## PtTeSe (space group P-3m1)
HSE06+D3(BJ) results
E_form: -0.5 eV/atom

## monoclinic PbGeBr₄ (space group C2/m)
SCAN+rVV10 results
E_form: -0.9 eV/atom

## monoclinic NiIr₂Cu₂₁ intermetallic (space group P2/m)
PET-OMat-S (machine-learned potential) results
E_form: 0.0 eV/atom

## rhombohedral Sc₂BiS (scandium bismuth sulfide) (space group R3̄m)
DFT-HSE06 results
E_form: -1.4 eV/atom

## Ba4Se3 (space group R-3m)
optPBE-vdW results
E_form: -1.8 eV/atom

## CrMn8 (space group I4/mmm)
PET-OMat-S (machine-learned potential) results
E_form: 0.0 eV/atom

## rhombohedral CdInBiTe (cadmium indium bismuth telluride) (space group R3m)
SG4 results
E_form: -0.1 eV/atom

## hexagonal Ti₆RuTeSe (space group P6̄2m)
DFT-r2SCAN results
E_form: -0.6 eV/atom

## orthorhombic BaZn₂O₃ (barium zinc oxide) (space group Immm)
RPA@r2SCAN results
remark: doubtful: it includes the strain energy of another functional's geometry
E_form: -2.1 eV/atom

## tetragonal Sr₃Al intermetallic (space group P4/mmm)
DFT-PBEsol results
E_form: 0.0 eV/atom

## rhombohedral Na₄ZnP₂ (sodium zinc phosphide) (space group R3̄m)
DFT (LDA) results
remark: doubtful: it includes the strain energy of another functional's geometry
E_form: -0.4 eV/atom

## HgCd5Se3Te3 (space group Pm)
SevenNet-0 (machine-learned potential) results
E_form: -0.5 eV/atom